Computed values

Cd3PbSe4 (R3m), on the lattice of Cd3HgSe4 by HSE06 -> mean distance to the nearest neighbour 2.634 Å, mean distance from the Pb site to its 4 nearest neighbours 2.868 Å
ordered Zr₀.₅Hf₀.₅N (P6̄m2), using the ZrMoN₂ cell parameters by PBEsol -> mean distance to the nearest neighbour 2.206 Å, mean distance from the Hf site to its 6 nearest neighbours 2.198 Å
SrRu₂GeAs (I4mm), (001) in-plane biaxial strain of +3%, no out-of-plane cell relaxation by r2SCAN -> mean distance to the nearest neighbour 2.648 Å, shortest distance from As to its first shell of neighbours 2.450 Å, longest distance from As to its first shell of neighbours 2.450 Å
SrInAgSe₃ (Cmcm), using the SrYAgSe₃ cell parameters by r2SCAN -> mean distance to the nearest neighbour 2.745 Å, mean distance from the In site to its 6 nearest neighbours 2.872 Å
RbCsMgBrCl₃ (I4mm), (001) in-plane biaxial strain of +3%, no out-of-plane cell relaxation by HSE06 -> mean distance to the nearest neighbour 2.835 Å, shortest distance from Mg to its first shell of neighbours 2.440 Å, longest distance from Mg to its first shell of neighbours 2.671 Å
ordered GaP₀.₆As₀.₄ (I4̄m2), using the In₅P₃As₂ cell parameters by r2SCAN -> mean distance to the nearest neighbour 2.581 Å, mean distance from the Ga site to its 4 nearest neighbours 2.592 Å
ordered Al₁.₅Ga₀.₅S₂Se (Cm), using the Al₃InS₄Se₂ cell parameters by HSE06 -> mean distance to the nearest neighbour 2.311 Å, mean distance from the Ga site to its 4 nearest neighbours 2.373 Å
Mg2SO (Cmmm), +3.6% shear strain between [010] and [100] by r2SCAN -> mean distance to the nearest neighbour 2.094 Å, shortest distance from O to its first shell of neighbours 1.988 Å, longest distance from O to its first shell of neighbours 2.036 Å
β-AgAlO₂, (001) in-plane biaxial strain of -3.6%, no out-of-plane cell relaxation by r2SCAN -> mean distance to the nearest neighbour 1.870 Å, shortest distance from O to its first shell of neighbours 1.731 Å, longest distance from O to its first shell of neighbours 1.738 Å
RbLiO (P4/nmm), using the KLiO cell parameters by PBEsol -> mean distance to the nearest neighbour 2.248 Å, mean distance from the Rb site to its 8 nearest neighbours 2.738 Å
Ba₃InN₃ (P6₃/m), using the Ba₃GaN₃ cell parameters by r2SCAN -> mean distance to the nearest neighbour 2.368 Å, mean distance from the In site to its 3 nearest neighbours 2.105 Å
IrPt₃ (Pm3̄m), using the IrRh₃ cell parameters by r2SCAN -> mean distance to the nearest neighbour 2.694 Å, mean distance from the Pt site to its 12 nearest neighbours 2.694 Å
TiRu₂AgAl₂ (Cmmm), using the TiRu₂RhAl₂ cell parameters by r2SCAN -> mean distance to the nearest neighbour 2.560 Å, mean distance from the Ag site to its 8 nearest neighbours 2.649 Å
NbTa3Si2 (Fmm2), on the lattice of HfTa3Si2 by r2SCAN -> mean distance to the nearest neighbour 2.620 Å, mean distance from the Nb site to its 15 nearest neighbours 3.049 Å
Ta2VN3 (P-62c) by r2SCAN -> mean distance to the nearest neighbour 2.050 Å, lattice constant a 5.118 Å, lattice constant c 5.653 Å, mean distance from the V site to its 6 nearest neighbours 2.115 Å
Sr₂CdO₃ (Immm), using the Ca₂CdO₃ cell parameters by r2SCAN -> mean distance to the nearest neighbour 2.339 Å, mean distance from the Sr site to its 6 nearest neighbours 2.406 Å
Hf₄ON (Cmmm), using the Hf₄CN cell parameters by r2SCAN -> mean distance to the nearest neighbour 2.210 Å, mean distance from the O site to its 6 nearest neighbours 2.286 Å
HfPtS₄ (P3̄m1), using the HfZrS₄ cell parameters by r²SCAN+D3(BJ) -> mean distance to the nearest neighbour 2.479 Å, mean distance from the Pt site to its 6 nearest neighbours 2.414 Å
ordered Ga₀.₅Al₀.₅N (R3m), (0001) in-plane biaxial strain of +2%, no out-of-plane cell relaxation by r2SCAN -> mean distance to the nearest neighbour 1.923 Å, shortest distance from N to its first shell of neighbours 1.895 Å, longest distance from N to its first shell of neighbours 1.975 Å
Ag2PtCu2Al3 (Cmm2), on the lattice of Ir2PtCu2Al3 by PBEsol -> mean distance to the nearest neighbour 2.559 Å, mean distance from the Ag site to its 12 nearest neighbours 2.674 Å
ordered SnS₀.₇₅Se₀.₂₅ (I4/mmm), using the Pb₄S₃Se cell parameters by r2SCAN -> mean distance to the nearest neighbour 2.985 Å, mean distance from the Sn site to its 6 nearest neighbours 3.014 Å
Rh₂PtNiAl₄ (R3̄m), [11̄00], [0001] shear strain component = +1.5% by r2SCAN -> mean distance to the nearest neighbour 2.526 Å, shortest distance from Al to its first shell of neighbours 2.494 Å, longest distance from Al to its first shell of neighbours 3.090 Å
CsIBr₆ (R3̄m), using the CsICl₆ cell parameters by r2SCAN -> mean distance to the nearest neighbour 2.783 Å, mean distance from the Br site to its first shell of neighbours 2.664 Å
CaMg₅Sb₄ (P3̄m1), using the CaMg₅As₄ cell parameters by r2SCAN -> mean distance to the nearest neighbour 2.727 Å, mean distance from the Sb site to its 7 nearest neighbours 2.804 Å